1. gaseous PbOF, name: fluorooxolead: B2GP-PLYP-D3(BJ)//ωB97X-D3(BJ) (remark: not checked against measurements; a ground state's spin is unsure) adiabatic ionisation energy 9.90 eV